[a mean-field microkinetic model on rev-vdW-DF2 (worse than guessing on published processes)] (EtCp)Ir(CHD)/H2O thermal ALD process for Ir on Ir(100), doses: 10 Pa for 2 s then 100 Pa for 10 s, with 5 s purges, chd: 1,3-cyclohexadiene (remark: this model missed its lab check; the model has no sink for the precursor's carbon, so any that stays limits growth; self-limited growth): net number of Ir atoms deposited per unit area per cycle at 300 °C = 1.5 atoms/nm², net number of Ir atoms deposited per unit area per cycle at 400 °C = 1.4 atoms/nm²